Simulation summary

formula, space group, functional, remark, result
Zn2Mn3O8, "P4332, #212", r2SCAN meta-GGA, -, heat of formation -1.92 eV per atom
HgCd3S4, P-43m, derived from a search for surface states (r2SCAN+rVV10), may differ on a face or cut of like energy, "semi-local surface gap normalised to the bulk value, Eg,surf/Eg,bulk 100 %"